Computed values

rev-vdW-DF2 predicts that the band of the skeletal bend at C bonded to three C and N (mixed with the skeletal bend at Mo bonded to three N and O; rock of CH3 bonded to C; one mode per cell) at the reacting site after the step O-H* + Mo(NtBu)2(NMe2)2 → O-Mo(NtBu)2(NMe2)* + HNMe2 on SiO<sub>2</sub>(101) (α-cristobalite, 4.9 single silanols/nm²) (slab model with a cell area of 1.6 nm²) (remark: not checked against measurements; the product may have lower forms) has an out-of-plane IR intensity per cell of 0.7 km/mol.